DFT results

formula, method, dopant-induced volume change ΔV [Å^3], energy change remaining after removal of the dopant [eV], absolute residual volume change after dopant removal [Å^3]
"P for Si in plane 1 (site 1, with 3 Ti, 2 Ge and 1 Si as neighbours) at a contact of amorphous Ti0.62(Si,Ge)0.38 on Si0.5Ge0.5, sample 3", r2SCAN, -1.47, 5e-05, 0.0061
"As for Ge in plane 4 (site 3, with 1 Ge and 3 Si as neighbours) at a contact of amorphous Ti0.50(Si,Ge)0.50 on Si0.5Ge0.5, sample 2", r2SCAN, 3.38, 0.0046, 1.2
"Si0.5Ge0.5/amorphous Ti0.50(Si,Ge)0.50 interface (sample 11) with Se in place of Si at site 1 of layer 1 (neighboring atoms: 2 Ge and 2 Si)", r2SCAN, 4.70, 0.00084, 0.31
"Se for Si in plane 2 (site 2, with 4 Si as neighbours) at a contact of amorphous Pt0.50Si0.50 on Si, sample 4", r2SCAN, 6.84, 0.00068, 0.26
"Sb_Ge at the a-Ti0.50Ge0.50/Ge contact (plane 4, site 1, 4 Ge neighbours, sample 1)", r2SCAN, 9.00, 7e-05, 0.40
"P_Si at the a-Ti0.50Si0.50/Si contact (plane 4, site 4, 4 Si neighbours, sample 14)", r2SCAN, 0.473, -0.00016, 0.11
"substitutional selenium dopant at the amorphous-Ti0.50Si0.50-on-Si contact (wide sample 4, atomic layer 1, Si site 5, neighbouring atoms: 3 Ti and 2 Si)", r2SCAN, 17.1, -0.00011, 0.24
"a-Ti0.50(Si,Ge)0.50/Si0.5Ge0.5 junction (sample 7) with one Ge atom of the amorphous film (site 3, next to 1 Ti and 3 Si) replaced by Sb", r2SCAN, 6.40, 0.00074, 0.20